Simulation summary

NaMn2InTe4 (#121), +4.5% uniaxial strain parallel to [110] by SevenNet-l3i5+D3(BJ) (machine-learned potential) -> energy relative to the unstrained cell 4.055 meV/atom, uniaxial stress, positive in tension 0.870 GPa
Li2GeO3 (#36), +0.5% (010) biaxial strain by r2SCAN meta-GGA -> energy relative to the unstrained cell 0.248 meV/atom, mean in-plane stress, positive in tension 0.751 GPa
rutile (TiO2), +1.5% uniaxial strain parallel to [110] by DFT (PBEsol) -> energy relative to the unstrained cell 2.666 meV/atom, uniaxial stress, positive in tension 5.840 GPa
WSSe, two-dimensional crystal, both in-plane lattice constants changed by +1.5% by DFT (PBE) -> energy relative to the unstrained cell 6.468 meV/atom, mean in-plane stress, positive in tension 2.260 N/m
WZ GaAs, +0.75% uniaxial strain parallel to [0001] by DFT (PBE) -> energy relative to the unstrained cell 0.449 meV/atom, uniaxial stress, positive in tension 0.847 GPa
beta-InI3, +1.5% (001) biaxial strain by DFT-LDA -> energy relative to the unstrained cell 0.965 meV/atom, mean in-plane stress, positive in tension 0.261 GPa
Sn2GeTe3 (#164), +2.4% [1-100] uniaxial strain, lateral dimensions fixed by PET-OMAD-S (machine-learned potential) -> energy relative to the unstrained cell 3.928 meV/atom, uniaxial stress, positive in tension 1.729 GPa
InGa3Se2S2 (#156), -2.25% biaxial (0001) strain at constant perpendicular cell length by PBE+D4 -> energy relative to the unstrained cell 9.593 meV/atom, mean in-plane stress, positive in tension -2.967 GPa
MoSSe, two-dimensional crystal, uniaxial strain of +0.75% in the sheet plane, transverse to the shortest primitive vector by DFT (PBE) -> energy relative to the unstrained cell 0.564 meV/atom, uniaxial stress, positive in tension 0.836 N/m
Y2Sc3N5 (#166), -0.75% (10-10) biaxial strain by DFT (PBEsol) -> energy relative to the unstrained cell 2.007 meV/atom, mean in-plane stress, positive in tension -3.303 GPa
δ-WN, -0.5% uniaxial strain parallel to [1-100] by PET-OMat-S (machine-learned potential) -> energy relative to the unstrained cell 0.291 meV/atom, uniaxial stress, positive in tension -2.181 GPa
Ga3AlAs4 (#8), -4.5% (010) biaxial strain by MACE-MPA-0 (machine-learned potential) -> energy relative to the unstrained cell 40.68 meV/atom, mean in-plane stress, positive in tension -5.969 GPa